Simulation summary

PBEsol on r2SCAN+rVV10 geometries gives an orthorhombic (Pca2_1) HfO2(111) ferroelectric capacitor with Ru(0001) electrodes at zero bias (6 cation planes thick, hcp Ru strained to fit the film, abrupt single-domain model, polarization counted from cubic fluorite, with 1/2 F added for each outermost cation at its top interface, at the top electrode) (remark: the same calculation in r2SCAN+rVV10 missed its lab check; includes any change in the interface's bonding) a change in the electron barrier on polarization switching (pointing away from the electrode minus toward it) of 0.32 eV.

PBEsol on r2SCAN+rVV10 geometries predicts that a shorted metal-ferroelectric-metal structure of Pca2_1 HfO2(001) with Ti-terminated TiN(111) as top and bottom electrodes (8 cation planes thick, rock-salt TiN strained to fit the film, abrupt single-domain model, polarization counted from cubic fluorite, with 1 O removed for each outermost cation at its top interface, at the top electrode) (remark: the same calculation in r2SCAN+rVV10 missed its lab check; electrons in the film probably pin an interface's barrier; includes any change in the interface's bonding) has a change in the electron barrier on polarization switching (pointing away from the electrode minus toward it) of 0.80 eV.

spin-polarized r2SCAN+rVV10 on geometries relaxed without spin predicts that a Pd(001) top electrode / P4mm PbTiO3(001) / SrO-terminated SrRuO3(001) bottom electrode stack under short-circuit conditions (17 cation planes thick, ending in TiO2, cubic perovskite SrRuO3 and fcc Pd strained to fit the film, abrupt single-domain model, at the bottom electrode) (remark: the same calculation in r2SCAN+rVV10 missed its lab check; sensitive to spin; a band edge is near the Fermi level in r2SCAN+rVV10, so carriers may spill into the film; carriers spilled into the film in r2SCAN+rVV10, so barriers and fields reflect a pinned band edge, not the interface; includes any change in the interface's bonding) has a change in the electron barrier on polarization switching (pointing away from the electrode minus toward it) of 1.67 eV.

PBEsol on r2SCAN+rVV10 geometries gives a shorted capacitor of polar (Pca21) HfO2 (001) between RuAl(110) electrodes (8 cation planes thick, CsCl-type RuAl strained to fit the film, abrupt single-domain model, polarization counted from cubic fluorite) (remark: the same calculation in r2SCAN+rVV10 missed its lab check; includes any change in the interface's bonding) a change in the electron barrier on polarization switching (pointing away from the electrode minus toward it) of -0.63 eV.

RPBE on r2SCAN+rVV10 geometries predicts that a shorted capacitor of polar (Pca21) HfO2 (001) between Ta-ended TaC(111) electrodes (8 cation planes thick, rock-salt TaC strained to fit the film, abrupt single-domain model, polarization counted from cubic fluorite) (remark: the same calculation in r2SCAN+rVV10 missed its lab check; includes any change in the interface's bonding) has a change in the electron barrier on polarization switching (pointing away from the electrode minus toward it) of -0.80 eV.

RPBE on r2SCAN+rVV10 geometries predicts that a capacitor at V = 0 (film: wurtzite Zn0.67Mg0.33O (0001), both electrodes: VN (111) with V termination) (monodomain ordered-alloy slab of 8 cation planes, minority cations forming zigzag chains, NaCl-structure VN strained to be commensurate with the slab) (remark: the same calculation in r2SCAN+rVV10 missed its lab check; an electrode reconstructed; an interface reacted; carriers spilled into the film in r2SCAN+rVV10, so barriers and fields reflect a pinned band edge, not the interface; includes any change in the interface's bonding) has a change in the electron barrier on polarization switching (pointing away from the electrode minus toward it) of -1.50 eV.

RPBE on r2SCAN+rVV10 geometries gives a capacitor at V = 0 (film: wurtzite Al0.67Sc0.33N (0001), both electrodes: TiN (111) with Ti termination) (8 cation planes thick, ordered alloy with zigzag chains of the rarer cation, rock-salt TiN strained to fit the film, abrupt single-domain model, with W in place of the metal of the electrode's first plane at its top interface, at the top electrode) (remark: the same calculation in r2SCAN+rVV10 missed its lab check; the electrode is strained by up to 5.6%; an electrode reconstructed; includes any change in the interface's bonding) a change in the electron barrier on polarization switching (pointing away from the electrode minus toward it) of -0.67 eV.

PBEsol with a finer k-mesh on r2SCAN+rVV10 geometries gives an orthorhombic (Pca2_1) Hf0.5Zr0.5O2(001) ferroelectric capacitor with W(111) electrodes at zero bias (single-domain cation-ordered film of 8 cation layers, sharp interfaces, bcc W electrodes strained to the film lattice, P relative to cubic fluorite) (remark: the same calculation in r2SCAN+rVV10 missed its lab check; the electrode is strained by up to 6.7%; includes any change in the interface's bonding) a change in the electron barrier on polarization switching (pointing away from the electrode minus toward it) of -0.88 eV.

RPBE on r2SCAN+rVV10 geometries predicts that a shorted capacitor of polar (Pca21) Hf0.5Zr0.5O2 (001) between RuAl(110) electrodes (8 cation planes thick, ordered alloy, CsCl-type RuAl strained to fit the film, abrupt single-domain model, polarization counted from cubic fluorite, with 1/2 O added for each outermost cation at its top interface, at the top electrode) (remark: the same calculation in r2SCAN+rVV10 missed its lab check; includes any change in the interface's bonding) has a change in the electron barrier on polarization switching (pointing away from the electrode minus toward it) of -0.03 eV.